hexagonal TaAl<sub>2</sub> in No. 191, keeping the ZrAl<sub>2</sub> lattice / HSE06 hybrid DFT / calculated bandgap energy: 0.00 eV
hexagonal zinc telluride in No. 181, +2.25% strain applied along the [0001] axis / HSE06 hybrid DFT / average lateral strain: -0.684 %